Computed values

compound, symmetry, method, remark, result
monoclinic ZrHfNi2S6, "C2/m, monoclinic", r²SCAN+rVV10, -, maximum local moment m_max 1.23 Bohr magnetons; magnetization 0.00 T; energy change from FM to the most stable non-FM ordering -47 meV per magnetic atom
cubic Zn2MnTi3N, "Fd-3m, cubic", PBEsol, -, maximum local moment m_max 2.62 Bohr magnetons; magnetization 0.24 T; magnitude of the spin polarisation of the Fermi-level density of states 1 %; energy change from FM to the most stable non-FM ordering 51 meV per magnetic atom
orthorhombic Co3LaSr2O8, "Pbcm, orthorhombic", r²SCAN+U, -, maximum local moment m_max 2.74 Bohr magnetons; magnetization 0.00 T; magnitude of the spin polarisation of the Fermi-level density of states 0.00 %; energy change from FM to the most stable non-FM ordering -22 meV per magnetic atom
monoclinic Pa2BiS6, "C2/m, monoclinic", r²SCAN+rVV10, the magnetic order is undecided, maximum local moment m_max 0.45 Bohr magnetons; magnetization 0.06 T; magnitude of the spin polarisation of the Fermi-level density of states 100 %; energy change from FM to the most stable non-FM ordering 0.0 meV per magnetic atom
BaFe2O3, I41/amd, r2SCAN, -, maximum local moment m_max 3.27 Bohr magnetons; magnetization 0.00 T; energy change from FM to the most stable non-FM ordering -104 meV per magnetic atom
Lu3Cu2FeO7, P3m1, r²SCAN+U, -, maximum local moment m_max 3.87 Bohr magnetons; magnetization 0.00 T; energy change from FM to the most stable non-FM ordering -172 meV per magnetic atom
monoclinic SnNiLa2O6, "P2_1/c, monoclinic", HSE06, -, maximum local moment m_max 1.72 Bohr magnetons; magnetization 0.00 T; energy change from FM to the most stable non-FM ordering -4 meV per magnetic atom
monoclinic Hf3Eu3Sb4, "C2/m, monoclinic", r2SCAN, the magnetic order is undecided, maximum local moment m_max 6.87 Bohr magnetons; magnetization 0.85 T; magnitude of the spin polarisation of the Fermi-level density of states 67 %; energy change from FM to the most stable non-FM ordering 1 meV per magnetic atom
hexagonal FeZn2BiO5, "P6_3/mmc, hexagonal", r²SCAN+U, -, maximum local moment m_max 3.88 Bohr magnetons; magnetization 0.00 T; energy change from FM to the most stable non-FM ordering -160 meV per magnetic atom
monoclinic YSrO2, "P2/m, monoclinic", r2SCAN, -, maximum local moment m_max 0.05 Bohr magnetons; magnetization 0.05 T; magnitude of the spin polarisation of the Fermi-level density of states 44 %
InAl2TiO6, Pbcn, r²SCAN+U, the magnetic order is undecided, maximum local moment m_max 0.74 Bohr magnetons; magnetization 0.11 T; energy change from FM to the most stable non-FM ordering 0.0 meV per magnetic atom
orthorhombic potassium tetrafluoroferrate(III) (KFeF4), "Pnma, orthorhombic", r²SCAN+U, -, maximum local moment m_max 4.03 Bohr magnetons; magnetization 0.00 T; energy change from FM to the most stable non-FM ordering -87 meV per magnetic atom